DFT results

* the reaction HCl* + O* → OH* + Cl* on Si-terminated tetragonal WSi2(112): harmonic transition-state theory on optB88-vdW//rev-vdW-DF2 (remark: the same calculation in rev-vdW-DF2 missed its lab check on barriers; the surface itself rearranges; a lower minimum lies just before the saddle) lg(kf/s⁻¹) at 200 °C, site-normalised, unit coverages 12.1, lg(kf/s⁻¹) at 300 °C, site-normalised, unit coverages 11.9, lg(kf/s⁻¹) at 400 °C, site-normalised, unit coverages 11.8
* elementary step Ta(NH3)Cl2* → Ta(HCl)(NH2)Cl* on the N termination of ε-TaN(10-11): harmonic transition-state theory on RPBE//rev-vdW-DF2 (remark: further bonds break past the saddle) log10 kf(200 °C) in s⁻¹ -7.0, log10 kf(300 °C) in s⁻¹ -3.5, log10 kf(400 °C) in s⁻¹ -1.1, log10(k_−1/s⁻¹), reverse step, T = 300 °C 5.8
* the reaction CH2CCCCH* + O* → CHCCCCH* + OH* on Mo(110): harmonic transition-state theory on r²SCAN+rVV10//rev-vdW-DF2 (remark: the same calculation in rev-vdW-DF2 missed its lab check on barriers) lg(kf/s⁻¹) at 200 °C, site-normalised, unit coverages -1.0, lg(kf/s⁻¹) at 300 °C, site-normalised, unit coverages 1.4, lg(kf/s⁻¹) at 400 °C, site-normalised, unit coverages 3.1, log10 kb (s⁻¹ per site, unit coverages) at 300 °C 6.3
* dissociation of adsorbed CH2CHCHCH2 into adsorbed CH2CHCCH2 and H on Ru(10-15): harmonic transition-state theory on r²SCAN+rVV10//rev-vdW-DF2 (remark: the same calculation in rev-vdW-DF2 missed its lab check on barriers) log10 kf(200 °C) in s⁻¹ 4.9, log10 kf(300 °C) in s⁻¹ 6.3, log10 kf(400 °C) in s⁻¹ 7.2, log10 kb (s⁻¹ per site, unit coverages) at 300 °C 7.0, log10 of the reactive sticking coefficient at 300 °C 0.0
* the reaction HN(CH3)2* → N(CH3)2* + H* on Al-terminated Al3Ti(110): harmonic transition-state theory on rev-vdW-DF2 (remark: this method missed its lab check on barriers) log10 kf(200 °C) in s⁻¹ 3.1, log10 kf(300 °C) in s⁻¹ 4.9, log10 kf(400 °C) in s⁻¹ 6.2, log10 kb (s⁻¹ per site, unit coverages) at 300 °C 3.0, log10 of the reactive sticking coefficient at 300 °C -2.6
* dissociation of adsorbed CCH2OH into adsorbed CCHOH and H on Ir(111): harmonic transition-state theory on rev-vdW-DF2 (remark: this method missed its lab check on barriers) log10 kf(200 °C) in s⁻¹ 8.1, log10 kf(300 °C) in s⁻¹ 8.8, log10 kf(400 °C) in s⁻¹ 9.3, log10 kb (s⁻¹ per site, unit coverages) at 300 °C 6.1
* reaction Hacac* → acac* + H* on Co/Si-terminated CoSi(100), Hacac: acetylacetone (enol), acac: acetylacetonate: harmonic transition-state theory on rev-vdW-DF2 (remark: this method missed its lab check on barriers) log10 kf(200 °C) in s⁻¹ 8.1, log10 kf(300 °C) in s⁻¹ 9.0, log10 kf(400 °C) in s⁻¹ 9.7, log10 kb (s⁻¹ per site, unit coverages) at 300 °C 5.4, log10 of the reactive sticking coefficient at 300 °C 0.0
* SiHCl2* -> SiHCl* + Cl* on PtSi(011) with Si termination, in the b < a < c setting: harmonic transition-state theory on rev-vdW-DF2 (remark: this method missed its lab check on barriers; no saddle was found on the path) log10 kf(200 °C) in s⁻¹ 10.1, log10 kf(300 °C) in s⁻¹ 10.7, log10 kf(400 °C) in s⁻¹ 11.1, log10 kb (s⁻¹ per site, unit coverages) at 300 °C 7.8
* surface reaction Al(CH3CH(CH3)O)I2(ads) → Al(CH3CH(CH3)O)I(ads) + I(ads) on Al-terminated γ-TiAl(110): harmonic transition-state theory on RPBE//rev-vdW-DF2 log10 kf(200 °C) in s⁻¹ 11.6, log10 kf(300 °C) in s⁻¹ 11.8, log10 kf(400 °C) in s⁻¹ 11.9, log10 kb (s⁻¹ per site, unit coverages) at 300 °C 11.5, log10 of the reactive sticking coefficient at 300 °C 0.0
* decomposition of chemisorbed or physisorbed AlClI2 to surface-bound AlI2 and Cl on Al/Sc-terminated Al3Sc(111): harmonic transition-state theory on optB88-vdW//rev-vdW-DF2 (remark: the same calculation in rev-vdW-DF2 missed its lab check on barriers) log10 kf(200 °C) in s⁻¹ 9.7, log10 kf(300 °C) in s⁻¹ 10.2, log10 kf(400 °C) in s⁻¹ 10.6, log10 kb (s⁻¹ per site, unit coverages) at 300 °C 10.2, log10 of the reactive sticking coefficient at 300 °C 0.0
* SiH3CH2CHCH2 dissociation into CH2CHCH2 and SiH3 on the Si-terminated (011) surface of IrSi (lattice axes b < a < c): harmonic transition-state theory on rev-vdW-DF2 (remark: this method missed its lab check on barriers; a pose with a barely broken bond is lower; it probably has a faster way to split) log10 kf(200 °C) in s⁻¹ -0.3, log10 kf(300 °C) in s⁻¹ 1.9, log10 kf(400 °C) in s⁻¹ 3.5
* ligand loss from Al(N(CH3)2)2* to give Al(N(CH3)2)* and N(CH3)2* on aluminum/nickel-terminated NiAl(110): harmonic transition-state theory on rev-vdW-DF2 (remark: this method missed its lab check on barriers) log10 kf(200 °C) in s⁻¹ 2.5, log10 kf(300 °C) in s⁻¹ 4.5, log10 kf(400 °C) in s⁻¹ 5.9, log10 kb (s⁻¹ per site, unit coverages) at 300 °C 10.0
* surface decomposition of OSiO* to SiO* + O* on the Si termination of Mo3Si(110): harmonic transition-state theory on RPBE//rev-vdW-DF2 log10 kf(200 °C) in s⁻¹ 0.6, log10 kf(300 °C) in s⁻¹ 2.8, log10 kf(400 °C) in s⁻¹ 4.3, log10 kb (s⁻¹ per site, unit coverages) at 300 °C 7.5
* SiBr4_ads → SiBr3_ads + Br_ads on silicon-terminated tetragonal MoSi2(112): harmonic transition-state theory on rev-vdW-DF2 (remark: this method missed its lab check on barriers) log10 kf(200 °C) in s⁻¹ 9.7, log10 kf(300 °C) in s⁻¹ 10.3, log10 kf(400 °C) in s⁻¹ 10.8, log10 kb (s⁻¹ per site, unit coverages) at 300 °C -4.2, log10 of the reactive sticking coefficient at 300 °C -2.0
* SiF2CH3(a) → CH3(a) + SiF2(a) at the Si-terminated NbSi2(10-12) surface: harmonic transition-state theory on optB88-vdW//rev-vdW-DF2 (remark: the same calculation in rev-vdW-DF2 missed its lab check on barriers) log10 kf(200 °C) in s⁻¹ 2.0, log10 kf(300 °C) in s⁻¹ 3.7, log10 kf(400 °C) in s⁻¹ 5.0, log10 kb (s⁻¹ per site, unit coverages) at 300 °C 4.7
* CHCHCHCCH(a) → CHCHCH(a) + CHC(a) at the Al-terminated RuAl(100) surface: harmonic transition-state theory on optB88-vdW//rev-vdW-DF2 (remark: the same calculation in rev-vdW-DF2 missed its lab check on barriers) log10 kf(200 °C) in s⁻¹ -0.9, log10 kf(300 °C) in s⁻¹ 1.7, log10 kf(400 °C) in s⁻¹ 3.5, log10 kb (s⁻¹ per site, unit coverages) at 300 °C 4.8
* CH3CCHC(CH2)O* → CH3CCHCCH2* + O* on the Sc/Si-terminated ScSi(010) surface (lattice constants c < a < b): harmonic transition-state theory on optB88-vdW//rev-vdW-DF2 (remark: the same calculation in rev-vdW-DF2 missed its lab check on barriers) log10 kf(200 °C) in s⁻¹ 3.4, log10 kf(300 °C) in s⁻¹ 5.1, log10 kf(400 °C) in s⁻¹ 6.3
* Ti(NH)Br4* → TiBr4* + NH* on N/Ti-terminated TiN(100): harmonic transition-state theory on RPBE//rev-vdW-DF2 log10 kf(200 °C) in s⁻¹ -10.5, log10 kf(300 °C) in s⁻¹ -6.4, log10 kf(400 °C) in s⁻¹ -3.6, log10 kb (s⁻¹ per site, unit coverages) at 300 °C -3.6
* formation of Mo(NH)Br2* and HBr* from Mo(HBr)(NH)Br2* on the Mo/N-terminated (001) facet of β-phase Mo2N: harmonic transition-state theory on RPBE//rev-vdW-DF2 (remark: the saddle has no imaginary mode on a rigid slab) log10 kf(200 °C) in s⁻¹ 10.3, log10 kf(300 °C) in s⁻¹ 10.7, log10 kf(400 °C) in s⁻¹ 11.0, log10 kb (s⁻¹ per site, unit coverages) at 300 °C 10.2
* surface reaction NH3_ads + I_ads → NH2_ads + HI_ads on Al-terminated Al3Ta(110): harmonic transition-state theory on r²SCAN+rVV10//rev-vdW-DF2 (remark: the same calculation in rev-vdW-DF2 missed its lab check on barriers; a lower minimum lies just before the saddle) lg(kf/s⁻¹) at 200 °C, site-normalised, unit coverages -2.7, lg(kf/s⁻¹) at 300 °C, site-normalised, unit coverages -0.2, lg(kf/s⁻¹) at 400 °C, site-normalised, unit coverages 1.6
* surface decomposition of PF2* to PF* + F* on the Si termination of CoSi2(111): harmonic transition-state theory on RPBE//rev-vdW-DF2 log10 kf(200 °C) in s⁻¹ 6.9, log10 kf(300 °C) in s⁻¹ 8.0, log10 kf(400 °C) in s⁻¹ 8.8, log10 kb (s⁻¹ per site, unit coverages) at 300 °C 1.3
* decomposition of chemisorbed or physisorbed AlH2(CH3) to surface-bound AlH(CH3) and H on Al/Co-terminated CoAl(110): harmonic transition-state theory on r²SCAN+rVV10//rev-vdW-DF2 (remark: the same calculation in rev-vdW-DF2 missed its lab check on barriers; the slab's lower magnetic state isn't used) log10 kf(200 °C) in s⁻¹ 13.0, log10 kf(300 °C) in s⁻¹ 13.0, log10 kf(400 °C) in s⁻¹ 13.0, log10 kb (s⁻¹ per site, unit coverages) at 300 °C 12.0, log10 of the reactive sticking coefficient at 300 °C 0.0
* dissociation of adsorbed CH3CHCH into adsorbed CH3CCH and H on Co(0001): harmonic transition-state theory on optB88-vdW//rev-vdW-DF2 (remark: the same calculation in rev-vdW-DF2 missed its lab check on barriers) log10 kf(200 °C) in s⁻¹ 10.3, log10 kf(300 °C) in s⁻¹ 10.7, log10 kf(400 °C) in s⁻¹ 11.0, log10 kb (s⁻¹ per site, unit coverages) at 300 °C 4.2
* the reaction CH2NH* → CHNH* + H* on Si-terminated MnP-type RhSi(011) (axes b < a < c): harmonic transition-state theory on r²SCAN+rVV10//rev-vdW-DF2 (remark: the same calculation in rev-vdW-DF2 missed its lab check on barriers) log10 kf(200 °C) in s⁻¹ 7.1, log10 kf(300 °C) in s⁻¹ 8.2, log10 kf(400 °C) in s⁻¹ 8.9, log10 kb (s⁻¹ per site, unit coverages) at 300 °C 7.6, log10 of the reactive sticking coefficient at 300 °C 0.0
* decomposition of chemisorbed or physisorbed Ir(CH2CHCH2)2 to surface-bound Ir(CH2CHCH2)(CH2CHCH) and H on Al/Ir-terminated IrAl(110): harmonic transition-state theory on r²SCAN+rVV10//rev-vdW-DF2 (remark: the same calculation in rev-vdW-DF2 missed its lab check on barriers; a bond is so stretched that an adsorbate may be little more than its pieces) log10 kf(200 °C) in s⁻¹ 13.0, log10 kf(300 °C) in s⁻¹ 13.0, log10 kf(400 °C) in s⁻¹ 12.9
* SiH3N(C(CH3)(NCH3))(CH3)* → SiH2N(C(CH3)(NCH3))(CH3)* + H* on the Si-terminated NiSi2(111) surface: harmonic transition-state theory on r²SCAN+rVV10//rev-vdW-DF2 (remark: the same calculation in rev-vdW-DF2 missed its lab check on barriers; it probably has a faster way to split) log10 kf(200 °C) in s⁻¹ 12.0, log10 kf(300 °C) in s⁻¹ 12.1, log10 kf(400 °C) in s⁻¹ 12.2, log10 kb (s⁻¹ per site, unit coverages) at 300 °C 3.4, log10 of the reactive sticking coefficient at 300 °C 0.0
* the reaction SiI3CH2CHCH2* → SiI2CH2CHCH2* + I* on Ni-terminated δ-Ni2Si(100) (axes b < a < c): harmonic transition-state theory on r²SCAN+rVV10//rev-vdW-DF2 (remark: the same calculation in rev-vdW-DF2 missed its lab check on barriers) log10 kf(200 °C) in s⁻¹ 8.1, log10 kf(300 °C) in s⁻¹ 8.9, log10 kf(400 °C) in s⁻¹ 9.4, log10 kb (s⁻¹ per site, unit coverages) at 300 °C -13.5, log10 of the reactive sticking coefficient at 300 °C 0.0
* the reaction NH2* + O* → NH* + OH* on Al-terminated θ-CuAl2(001): harmonic transition-state theory on RPBE//rev-vdW-DF2 (remark: the saddle has no imaginary mode on a rigid slab) lg(kf/s⁻¹) at 200 °C, site-normalised, unit coverages 0.1, lg(kf/s⁻¹) at 300 °C, site-normalised, unit coverages 2.3, lg(kf/s⁻¹) at 400 °C, site-normalised, unit coverages 3.9, log10 kb (s⁻¹ per site, unit coverages) at 300 °C 6.4
* the reaction Si2H6* + Br* → SiH3SiH2* + HBr* on Si-terminated C49-TiSi2(021) (axes a < c < b): harmonic transition-state theory on optB88-vdW//rev-vdW-DF2 (remark: the same calculation in rev-vdW-DF2 missed its lab check on barriers; probably too high; only an estimate, as no saddle converged) lg(kf/s⁻¹) at 200 °C, site-normalised, unit coverages 5.6, lg(kf/s⁻¹) at 300 °C, site-normalised, unit coverages 6.8, lg(kf/s⁻¹) at 400 °C, site-normalised, unit coverages 7.7, log10 kb (s⁻¹ per site, unit coverages) at 300 °C 13.1
* the reaction CF2C(O)O* → CFC(O)O* + F* on Rh(211): harmonic transition-state theory on RPBE//rev-vdW-DF2 log10 kf(200 °C) in s⁻¹ 5.0, log10 kf(300 °C) in s⁻¹ 6.4, log10 kf(400 °C) in s⁻¹ 7.4, log10 kb (s⁻¹ per site, unit coverages) at 300 °C 1.1
* dissociation of adsorbed WBr5 into adsorbed WBr4 and Br on W(110): harmonic transition-state theory on r²SCAN+rVV10//rev-vdW-DF2 (remark: the same calculation in rev-vdW-DF2 missed its lab check on barriers; it probably has a faster way to split; further bonds break past the saddle) log10 kf(200 °C) in s⁻¹ 12.1, log10 kf(300 °C) in s⁻¹ 12.1, log10 kf(400 °C) in s⁻¹ 12.1, log10 kb (s⁻¹ per site, unit coverages) at 300 °C 1.1, log10 of the reactive sticking coefficient at 300 °C 0.0
* the reaction AlH(N(CH3)3)* → AlH* + N(CH3)3* on Ni(111): harmonic transition-state theory on RPBE//rev-vdW-DF2 (remark: only an estimate, as no saddle converged; further bonds break past the saddle) log10 kf(200 °C) in s⁻¹ 0.0, log10 kf(300 °C) in s⁻¹ 2.5, log10 kf(400 °C) in s⁻¹ 4.2, log10 kb (s⁻¹ per site, unit coverages) at 300 °C 6.5